Calculated properties

1. m-phase Hf₀.₅Zr₀.₅O₂ (P21/c) containing scandium at 6.25% and tantalum at 6.25% of all cations, fully relaxed, single Hf₁₄Zr₁₄Sc₂Ta₂O₆₄ SQS: DFT-LDA (remark: not checked against measurements) energy relative to the polar orthorhombic Pca2_1 phase -45.2 meV per formula unit
2. wurtzite AlN doped with 8.33% Gd on the cation sites, ε = +3% (biaxial), (0001) film, Al₄₄Gd₄N₄₈ SQS supercell, collective wurtzite-to-wurtzite inversion via the layered-hexagonal geometry: DFT-LDA (remark: the same calculation in r2SCAN+rVV10 missed its lab check; real films switch at far lower fields) homogeneous-switching coercive field from the path's steepest slope, forward 20.8 MV/cm, intrinsic coercive field for backward switching, from the steepest slope of the energy path 20.6 MV/cm
3. clean amorphous Al₂O₃ surface, surface Al atom (bonded to 3 O, and to Cl of the adsorbate; 0.2 Å below the adsorbate-free surface's top heavy atom) beside reacted SiCl4 (split into Cl2Si (on O) and 2 × Cl (on Al)), adsorbate coverage of 0.90 per nm²: r2SCAN ΔSCF on r2SCAN+rVV10 geometries (remark: its lab check passed, but had no case like this; one small patch, and a learned potential made the glass; other products may be lower) Al 2p3/2 chemical shift referenced to the substrate's own Al 2p3/2 line 0.61 eV, initial-state part of BE(Al 2p3/2) − BE(substrate Al 2p3/2) 0.50 eV, final-state term of ΔE_B(Al 2p3/2) relative to the substrate peak 0.11 eV
4. HfO₂/SiO₂ (IL)/Si(110), O atom (bonded to 2 Si at 1.62 Å with an angle of 126°; 2.5 Å from the defect's centre; 2.5 Å into the amorphous SiO2 from the Si/SiO2 interface at the channel's upper face) at an O vacancy (charge 0; 2.5 Å into the amorphous SiO2 from the Si/SiO2 interface at the channel's upper face) in a stack: HSE06 hybrid DFT (remark: one small model of the interface) ground-state intrinsic atomic orbital (IAO) charge on the oxygen atom -0.92 e
5. gaseous HOCl, name: hypochlorous acid: binary-encounter-Bethe (BEB) theory on Hartree-Fock orbitals with an ωB97M-V threshold (remark: not checked against measurements) incident electron energy at maximum ionization cross section 82 eV
6. hydrolysis of the Ge–O bond of GeF₃-OSiH₃ (a cluster model of SiGe oxide) in aqueous solution, 3 additional explicit water molecules, pure water, associative pathway, not the lowest one found: LC-ωPBE-D3(BJ)/SMD//B3LYP-D4 (remark: this method missed its lab check; rough, as a constrained structure stands in for a saddle) free energy of activation ΔG_act (25 °C, max. rise from reactants or any prior minimum) 48.4 kJ/mol
7. the gas-phase reaction MoCpMe(CO)3 + H2 → MoCpH(CO)3 + CH4: ωB97M(2)//PBE0-D3(BJ) (remark: not checked against measurements) molar enthalpy of reaction, Δ_rH_m, at 298 K -91.0 kJ/mol
8. HfO₂/In-terminated InP(001), Hf atom (bonded to 6 O at 2.01 to 2.20 Å; 5.8 Å into the amorphous HfO2 from the interface) in a stack: HSE06 ΔSCF (remark: atoms' shifts narrowly missed their lab check; one small model of the interface; the frozen core made Hf's shifts 21% too large in test molecules) Hf 4f XPS peak shift towards higher binding energy from the average position inside the amorphous HfO₂ 0.03 eV